Simulation summary

ZrNiZn3 in P-1, no. 2 by r2SCAN meta-GGA => mean density of states in a window of roughly ±0.4 eV centred on EF 0.522 states/eV per atom
IrCo2Ag in R-3m, no. 166, (11-20) surface, slab thickness = 5.3 Å by GGA-PBEsol => mean NN distance 2.418 Å, slab thickness between the outermost nuclei 4.410 Å, minimum distance between any two atoms 2.283 Å
YSc3In2N6 in C2, no. 5, substitutional O on the N site (ON) (site 1 of 3), 1 in every 18 substituted by r2SCAN meta-GGA => lattice parameter a 5.668 Å, cell length b 9.857 Å, cell length c 5.629 Å, average distance from the dopant site to its 6 nearest neighbors 2.370 Å, atomic volume change ΔΩ/Ω0 -0.060 %
Sc3HfPd4 in R-3m, no. 166, substitutional Zr on the Hf site (ZrHf), 1 in every 4 substituted by r2SCAN+SOC => mean density of states in a window of roughly ±0.4 eV centred on EF 0.712 states/eV per atom
VB2 in P-3m1, F substituting for B, 1 in 36 by PET-MAD-S 1.6 (machine-learned potential) => energy of substitution 2.28 eV
TiV3 in P4/nmm, no. 129, (001) surface, slab thickness = 12.5 Å by HSE06 hybrid DFT => mean density of states in a window of roughly ±0.2 eV centred on EF 1.162 states/eV per atom
Mn2Cr3GaS8 in R-3m, no. 166, substitutional Fe on the Mn site (FeMn), 1 in every 4 substituted by HSE06 hybrid DFT (remark: doubtful) => computed width of the largest electronic gap close to EF 1.461 eV
MgC2 in P42/mnm, no. 136, substitutional Se on the C site (SeC), 1 in every 32 substituted by DD-r2SCANH => computed energy separation between the highest filled and lowest empty states 2.320 eV, total spin moment ms of the cell 2 Bohr magnetons, largest single-site spin moment (m_max) 0.791 Bohr magnetons